First-principles data

triclinic Re<sub>2</sub>SSe<sub>2</sub>Te [P-1], nanosheet, layer count 1 by HSE06+D3 → electron affinity (EA) 3.73 eV
AgNO3 [P21212], (001) surface, 20.4 Å film by DFT-LDA → electron affinity (EA) 4.73 eV
monoclinic In<sub>6</sub>PSb<sub>5</sub> (100) surface [C2], 13.6 Å thick film by DFT (PBEsol) → electron affinity (EA) 4.12 eV
orthorhombic CaTiN<sub>2</sub> (100) surface [Pmmn], 5.4 Å thick film by DFT (r2SCAN) → electron affinity (EA) 1.84 eV
VTe2H [R3m], sheet, 1 layer by rVV10 → electron affinity (EA) 4.19 eV
cubic BaCuAs (001) surface [P2<sub>1</sub>3], 13.2 Å thick film by DFT-LDA → electron affinity (EA) 2.53 eV
tetragonal BeCu<sub>2</sub>I<sub>4</sub> (101) surface [I-42m], 15.8 Å thick film by WC → electron affinity (EA) 2.98 eV
orthorhombic CuBiS<sub>2</sub> (100) surface [Fdd2], 3.8 Å thick film by hybrid DFT (HSE06) → electron affinity (EA) 2.73 eV
VPt4S3Se7 [Cm], sheet, 2 layers by mBEEF (remark: doubtful) → electron affinity (EA) 5.37 eV
tetragonal Ti<sub>2</sub>RuNiSb<sub>2</sub> (110) surface [I-42d], 8.5 Å thick film by TASK → electron affinity (EA) 3.54 eV
monoclinic SnGeS<sub>2</sub>Se<sub>2</sub> [P2<sub>1</sub>/m], nanosheet, thickness of 3 layers by rev-vdW-DF2 (remark: doubtful) → electron affinity (EA) 5.84 eV
monoclinic WMoS<sub>2</sub>Se<sub>2</sub> [C2/m], nanosheet, layer count 1 by rVV10 (remark: doubtful) → electron affinity (EA) 3.76 eV